DFT results

* Ru2Co (space group P63/mmc), on the lattice of Fe2Co: SevenNet-l3i5 (machine-learned potential) (remark: without LO-TO splitting) highest-frequency Γ mode without LO–TO splitting 334 1/cm
* GaAl$_{3}$N$_{3}$Bi (space group P3m1, No. 156): HISS+SOC electronic density of states near the Fermi level (within about 0.2 eV) 0.087 states/eV per atom
* Sn$_{3}$Pb$_{3}$S$_{2}$Se$_{4}$ (space group C2, No. 5), biaxial ε$_{∥}$ = +0.5%, (010) plane: PBEsol strain-induced change in total energy 0.425 meV per atom, average in-plane stress (tensile positive) 0.512 GPa
* RbKPdBr$_{4}$ (space group Pmmm, No. 47), +1.12% shear deformation between [001] and [100]: rSCAN strain-induced change in total energy 0.094 meV per atom, shear stress 0.075 GPa